Simulation summary

## vanadium iridium telluride V2IrTe6 (space group C2/m), (1 0 0)-oriented surface, t_film = 9.6 Å
HSEsol results
magnetic moment: 0.56 μB/atom

## TiFePt2 intermetallic (space group I4/mmm), (1 0 0)-oriented surface, t_film = 7.7 Å
WC results
remark: doubtful
magnetic moment: 0.57 μB/atom